Computed values

BiInMg₂ (Pmmn, #59); r2SCAN (remark: doubtful); D(E) averaged from about 0.2 eV below to about 0.2 eV above E_F 0.393 states/eV per atom
ordered GeS₀.₄Se₀.₂Te₀.₄(0 1 0) slab (Cm, #8), 5.9 Å film; PBEsol; calculated electronic band gap 0.2 eV
NiTa2Se6 (C2/m), sheet, 1 layer; HSE06+D3(BJ); calculated electronic band gap 0.0 eV
Ag₂RaSe₄Si(0 1 0) slab (I222, #23), 10.9 Å film; r2SCAN; calculated lowest direct band-gap energy E_dir 1.531 eV
Ni₂Se₃ (R3̄c, #167); r2SCAN; D(E) averaged from about 0.4 eV below to about 0.4 eV above E_F 0.568 states/eV per atom
ordered CsFeI₀.₅Br₂.₅ (Cm, #8); SevenNet-l3i5 (machine-learned potential); volume per atom 42 Å³/atom
scheelite O₄SrW(1 0 1) slab, 9.8 Å film; HLE16; calculated electronic band gap 4.5 eV
MgLaPdSi2 (I-4m2), Sn substituting for Si, 1 in 10; HSE06; substitution energy E_sub 0.4 eV
As₄Hf₃Ni₄ (Fmm2, #42), neutral Hf vacancy (V_Hf) (site 1 of 2), 33-atom cell; PBEsol; calculated E_gap (HOMO-LUMO) 0.000 eV
InAu2Sb (R-3m), (11-20) surface, 6.3 Å film; HSE06 (remark: doubtful: the cell's symmetry or starting geometry may have kept it from a lower structure); work function φ 4.8 eV
B₂Zr (P3̄m1, #164), Mo at the Zr position (Mo_Zr), 1 in 18; PBEsol; substitution energy E_sub 2.4 eV
As₃SiTi₂ (P4̄m2, #115), neutral As-on-Si antisite (As_Si), 48-atom cell; PBEsol; D(E) averaged from about 0.4 eV below to about 0.4 eV above E_F 0.337 states/eV per atom